Simulation summary

Crystal, Symmetry, Functional, Computed band gap [eV]
Ni5GeP2, #71, r2SCAN meta-GGA, 0.0
CoTe2I, #2, r²SCAN+rVV10, 0.0
RbLaPuCl6, #163, HSE06 hybrid DFT, 1.7
C18H22N4O8, #2, HSE06 hybrid DFT, 2.8